DFT results

Within B2GP-PLYP-D3(BJ)//ωB97X-D3(BJ), cleavage of the RuH2–F bond in gas-phase RuH2F (remark: not checked against measurements; a species has a lower, rearranged form) is found to have a bond dissociation energy (BDE) at 0 K of 4.10 eV.

Within B2GP-PLYP-D3(BJ)//ωB97X-D3(BJ), the gas-phase dissociation BiMe → Bi + CH3 (remark: not checked against measurements) is found to have a bond dissociation energy (BDE) at 0 K of 1.73 eV.

cleavage of the Sn(OH)2–Cl bond in gas-phase SnCl(OH)2 was studied in CCSD(T)//ωB97X-D3(BJ) (remark: not checked against measurements), where its bond dissociation energy (BDE) at 0 K equals 1.74 eV.

the gas-phase dissociation BMe2(OtBu) → BMe2 + OtBu was studied in ωB97M-V//ωB97X-D3(BJ) (remark: not checked against measurements), where its bond dissociation energy (BDE) at 0 K equals 5.82 eV.

Within B2GP-PLYP-D3(BJ)//ωB97X-D3(BJ), the gas-phase dissociation BMe2(OSiMe3) → BMe(OSiMe3) + CH3 (remark: not checked against measurements) is found to have a bond dissociation energy (BDE) at 0 K of 4.22 eV.

the fragmentation of RuO into ruthenium and oxygen atoms in the vapor phase was studied in PBE0-D3(BJ)//ωB97X-D3(BJ) (remark: not checked against measurements; an atom's spin-orbit lowering may be too small), where its bond dissociation energy (BDE) at 0 K equals 4.67 eV.

cleavage of the RuF2–H bond in gas-phase RuHF2 was studied in B2GP-PLYP-D3(BJ)//ωB97X-D3(BJ) (remark: not checked against measurements), where its bond dissociation energy (BDE) at 0 K equals 2.22 eV.

Within CCSD(T)//ωB97X-D3(BJ), cleavage of the GeHF–H bond in gas-phase GeH2F (remark: not checked against measurements) is found to have a bond dissociation energy (BDE) at 0 K of 1.84 eV.

Within ωB97M-V//ωB97X-D3(BJ), cleavage of the PBr–H bond in gas-phase PHBr (remark: not checked against measurements) is found to have a bond dissociation energy (BDE) at 0 K of 3.08 eV.

Within CCSD(T)//ωB97X-D3(BJ), the gas-phase dissociation SnCl3 → SnCl2 + Cl (remark: not checked against measurements) is found to have a bond dissociation energy (BDE) at 0 K of 1.77 eV.

the gas-phase dissociation W(tBu)F5 → W(tBu)F4 + F was studied in B2GP-PLYP-D3(BJ)//ωB97X-D3(BJ) (remark: not checked against measurements), where its bond dissociation energy (BDE) at 0 K equals 4.24 eV.

the gas-phase dissociation SiH3(OSiMe3) → SiH3 + OSiMe3 was studied in ωB97M-V//ωB97X-D3(BJ) (remark: not checked against measurements), where its bond dissociation energy (BDE) at 0 K equals 5.50 eV.